When the recoil ejection of HfCl from the surface of a-HfO2 carrying 6.7 OH nm⁻², 6.7 nm⁻² of which were then replaced by Cl (collective outward surface-normal recoil of 15.38 eV on HfCl with its co-shared ligands, 3 Hf-O, 3 Hf-Cl and 1 Cl-Hf substrate bonds, Hf 3.66 Å below the highest atom, 1.19 nm² cell, 0 K, one trajectory, ejecta = kicked atoms and ligands that came along, less those that separated) is calculated with r2SCAN molecular dynamics (remark: may be off, as the trajectory didn't conserve energy well; a learned potential made the glass), the normal kinetic energy of the departing fragment at 179.74 fs is 1.22 eV, the normal kinetic energy of the departing fragment at 227.74 fs is 1.05 eV, the normal kinetic energy of the departing fragment at 296.69 fs is 0.58 eV, the normal kinetic energy of the departing fragment at 376.18 fs is 0.49 eV, the normal kinetic energy of the departing fragment at 436.18 fs is 0.60 eV and the normal kinetic energy of the departing fragment at 505.14 fs is 0.93 eV.